| formula | symmetry | functional | κ_L perpendicular to c at room temperature [W m⁻¹ K⁻¹] | c-axis lattice thermal conductivity at room temperature [W m⁻¹ K⁻¹] |
|---|---|---|---|---|
| MgGeN2 | R-3m | r2SCAN | 23.97 | 17.51 |